Calculated properties

r2SCAN+rVV10 gives a rearranged, initially bare monoclinic ZrO2(001) surface in which 8.4 O atoms per nm² have each been replaced by 2 F (1.07 nm² cell) (remark: a rebuilt layer, which a real surface needn't reach) a mean QTAIM (Bader) atomic charge in the starting surface, surface Zr subsequently bonded to 4 added F of 2.61 e, a mean Bader charge of surface Zr bonded to 4 added F, after modification of 2.78 e, a mean interatomic distance, prior to modification, along the Zr–O back bonds that stay intact, for surface Zr binding 4 added F of 2.177 Å and an average length of the unbroken Zr–O back bonds after surface modification, for surface Zr atoms with 4 added F attached of 2.190 Å.

HSE predicts that interstitial H near the interface of SiO2 on relaxed Si0.25Ge0.75(001) (1.2 Å into the amorphous SiO2 from interface 2, bonded to 1 Ge at charge +1, bonded to 1 Si at charge -1) (remark: one site in one model; its rebonding leaves an atom further out short of a bond; this method missed its lab check) has an A_iso(73Ge) of the atom with the highest spin population, q = 0 of -117.2 MHz.

HSE06 on r2SCAN geometries gives an In atom (bonded to 5 O; 3.92 Å from the defect) at an O vacancy with one H 4.0 Å away (charge -1; as H on metal; the missing O was bonded to 4 In; the metals nearest to the vacant site are In at 1.7 Å, In at 1.9 Å, In at 2.0 Å, Zn at 3.7 Å and Ga at 3.8 Å) in amorphous In-Ga-Zn oxide (In:Ga:Zn = 4:1:1) (remark: such values missed their lab check, which had only other elements; a learned potential made the glass; metals trap two of the electrons, and in HSE06 such forms are almost never as stable as charge +1) a ¹¹⁵In NMR quadrupolar coupling parameter C_Q of -159 MHz.

r²SCAN gives cobalt interstitial in amorphous ZrSiO4 (charge 0, mean over cells) (remark: a learned potential made the glass; charge or spin leaves the guest in some cells) a Bader charge of cobalt (Co) at the saddle point of the diffusion hop of 0.59 e, a net spin moment at the transition state of migration of 1 μB, a first-neighbor distance of Co at the saddle point for migration of 1.91 Å and a host strain energy at the saddle point of the hop of 1.09 eV.

r2SCAN+rVV10//rev-vdW-DF2 predicts that CH3CH2I* → CH2CH2I* + H* on Mo(110) precovered with 10.7 O/nm² (1.12 nm² cell) (remark: not checked against measurements; the layer rearranges into a higher form than its reference, and a lower one may exist; the layer rearranges into a lower form than its reference; the layer has a lower arrangement that the search missed) has a ΔE_rxn (species adsorbed separately) of 0.25 eV.

GGA-PBEsol predicts that W-site Ru at the symmetric tilt grain boundary with (114) boundary plane and [1-10] tilt axis in C11b WSi2 (one solute atom per 0.82 nm²) (remark: not checked against measurements) has a segregation energy at the most stable site, relative to a substitutional site in bulk WSi2 (negative = favorable segregation) of -1.25 eV.

transition-state theory with Eckart tunneling on PBE0-D3(BJ)//ωB97X-D3(BJ) gives RhH(CO)4 + CF3 → Rh(CO)4 + CHF3 (abstraction, gas phase) (remark: not checked against measurements; overstated, as the saddle lies below the reactants) a log10 k_HPL at 100 °C (k in cm³/molecule/s) of -13.3, a log10 k_HPL at 200 °C (k in cm³/molecule/s) of -13.4, a log10 k_HPL at 300 °C (k in cm³/molecule/s) of -13.6 and a log10 k_HPL at 400 °C (k in cm³/molecule/s) of -13.6.

HSE predicts that La on Zr's site in ZrSiO4 (I41/amd) (charge 0, spin 1/2, about C1 symmetry, nucleus: O with 1 Si at 1.64 Å and 2 Zr at 2.14 to 2.28 Å, 2.72 Å from the atom with the most spin) (remark: the defect's images may have set the spin's place) has a ¹⁷O A-tensor eigenvalue of smallest magnitude of -2.87 MHz, a principal component of A(¹⁷O) with the second-largest magnitude of -2.93 MHz, a ¹⁷O HFC principal value A_ii (greatest in magnitude) of -9.44 MHz and an A_iso^core(¹⁷O) of 1.57 MHz.

ωB97X-D3(BJ) predicts that gaseous W(CH3)5F has a total dipole moment of 1.19 D.

harmonic transition-state theory on optB88-vdW//rev-vdW-DF2 gives HCl(ad) → Cl(ad) + H(ad) on the Si-terminated CoSi2(111) slab pre-dosed with 5.4 N per nm² (1.12 nm² cell) (remark: the same calculation in rev-vdW-DF2 missed its lab check on clean surfaces' barriers; the surface itself rearranges; the layer rearranges into a lower form than its reference; an adsorbed state may be short-lived; only a state on top of the layer, and a chemisorbed one may have been missed; counts from the reactant's rearranged layer; may include a further rebuilding of the surface; the layer is metastable) a log₁₀ of the forward rate constant k_f (s⁻¹) at 200 °C of 10.5, a log₁₀ of the forward rate constant k_f (s⁻¹) at 300 °C of 10.8 and a log₁₀ of the forward rate constant k_f (s⁻¹) at 400 °C of 11.0.

r2SCAN ΔSCF on r2SCAN+rVV10 geometries gives a Cl atom (in Cl4Ta; bonded to Ta) of the adsorbed product of the step TaCl5 → TaCl4* + Cl* on Cu(111) (clean surface) (coverage 1.14 per nm²) (remark: not checked against measurements; the product may have lower forms) a ΔE_B(Cl 2p3/2) + Φ(adsorbate-free surface), relative to the average over 5 Cl bonded to Ta in gaseous TaCl5 of -2.45 eV, an initial-state part of the Cl 2p3/2 shift (relative to Cl bonded to Ta in gaseous TaCl5, a mean over 5 such atoms, after adding the adsorbate-free surface's work function) of -0.31 eV and a final-state (screening) part of the Cl 2p3/2 shift (relative to Cl bonded to Ta in gaseous TaCl5, a mean over 5 such atoms, after adding the adsorbate-free surface's work function) of -2.14 eV.

ωB97X-D3(BJ) predicts that the reactant complex of the gas-phase ligand exchange SnH2(CH3)2 + BH3 → SnH3(CH3) + BH2CH3 (singlet) has an entropy relative to the separated reactants at 298 K and 1 bar of -123.8 J/(mol K), a d(Sn–B) of the additional bond between the reactants of 2.45 Å, a Mayer bond order of the additional Sn–B bond between the two reactants of 0.33, a d(H–B) of the additional bond between the reactants of 1.23 Å, a Mayer bond order of the additional H–B bond between the two reactants of 0.78 and a net Hirshfeld charge on the first reactant moiety of 0.27 e.

optB86b-vdW on r2SCAN geometries gives an osmium dopant on a carbon site (Os_C) in dimolybdenum carbide (Pbcn, No. 60) (remark: not checked against measurements) a heat of solution of osmium (references: bulk Os, diamond-phase carbon) of 5.65 eV.

optB86b-vdW on r2SCAN geometries predicts that rhenium diffusion by exchange with a vacancy in divanadium nitride (P-31m, No. 162) (on V's site, paired with a vacancy of V) (remark: not checked against measurements; activation energies built on it missed their lab check) has an in-plane migration barrier, (001) plane of 3.32 eV, an upper limit on the migration energy for diffusion in all three dimensions of 3.32 eV and an energy of the highest solute–vacancy exchange transition state above the lowest-energy solute–vacancy pair of 3.34 eV.

r2SCAN+rVV10 gives a Si DB backed by three N atoms near the interface of Si3N4 with the polar faces of Al0.25Ga0.75N (1.0 Å into the amorphous Si3N4 from interface 2, the N face, (000-1), of Al0.25Ga0.75N against Si3N4, total charge 0, reaction: Si-H + HF → Si-F + H2) (remark: one path at one site in one model; not checked against measurements) an energy of the initial state with respect to a lone neutral passivated site and a free HF molecule of -0.70 eV, a transition-state energy E_TS referenced to the isolated neutral passivated dangling bond and HF(g) of 1.19 eV, an energy of the final state with respect to the neutral passivated site alone and a free HF molecule of -0.55 eV and a reaction energy from isolated reactants to isolated products of -1.53 eV.

r²SCAN gives nickel disilicide (Fm-3m, No. 225) (fluorite-type structure, in shear on (001) along [110], other stresses relaxed) (remark: past the first instability in r2SCAN) a shear component of the Cauchy stress at an imposed shear strain of 31.5% of 19.1 GPa, a shear component of the Cauchy stress at an imposed shear strain of 35% of 20.2 GPa, a shear component of the Cauchy stress at an imposed shear strain of 38.5% of 21.0 GPa and a shear component of the Cauchy stress at an imposed shear strain of 39.4% of 21.1 GPa.

optB86b-vdW on r2SCAN geometries gives Cd on B's site in ZrB2 (P6/mmm) (remark: not checked against measurements; may not be converged with the cell's size) a heat of solution of cadmium (references: bulk Cd and bulk B) of 6.27 eV.

r2SCAN+rVV10 gives a beryllium dopant on a germanium site (Be_Ge) in cristobalite-like germanium diselenide (I-42d, No. 122) a number of unpaired spins in charge state 0 of 0.0, a number of unpaired spins in charge state -1 of 1 and a number of unpaired spins in charge state -2 of 0.0.

r2SCAN on HSE06 geometries gives a scandium–carbon defect pair (Sc_Si–C_i) in 4H-silicon carbide (4H polytype, charge 0, spin 1/2, on the quasi-cubic site of Si, about Cs symmetry, nucleus: C with 4 Si at 1.86 to 1.91 Å, 3.49 Å from the atom with the most spin) an integrated spin magnetization in the atom's Voronoi volume of 0.015 electrons.

r2SCAN+rVV10 gives ferroelectric orthorhombic (Pca2_1) ZrO2 with 3.12% uncompensated oxygen vacancies (per O site) ((001) film at 0% biaxial strain, Zr32O62 cell, lowest unconstrained path found for polarization reversal in 32 formula units) a cell volume per cation at the saddle point of 33.71 Å3 and a calculated energy gap (at the transition state) of 1.5 eV.

rev-vdW-DF2//r2SCAN+rVV10 gives the etch step (*N)2(*NH)SiF + HF(g) → (*N)2SiF2···*NH2 (HF adding across the Si-N back bond (to *NH), with a neighbouring group of the surface as the proton's relay) on β-Si3N4(0001) with 6.0 NH2 and 6.0 NH per nm² (1.50 nm² cell) (remark: not checked against measurements) a reactant adsorption energy before reaction (negative means binding) of -0.74 eV.

r²SCAN gives a hafnium–hydrogen defect pair (Hf_Al–H_i) in theta-alumina (charge -1, Cs symmetry) a mean H–Al distance over 2 neighbors of the defect H atom in a 100-site cell with one k-point of 1.750 Å and a total spin magnetic moment of 1 μB.

CCSD(T)//ωB97X-D3(BJ) predicts that the gas-phase dissociation Ru(CO)(PMe3) → Ru(CO) + PMe3 (remark: not checked against measurements; some of this molecule's thresholds have a large triples correction; a ground state's spin is unsure) has a bond dissociation energy at 0 K of 2.06 eV.

RPBE + defect scattering theory predicts that interstitial N next to a vacancy of Nb in Nb (Im-3m) has a dρ_0/dc (c → 0) of 8.38 μΩ cm per at.%.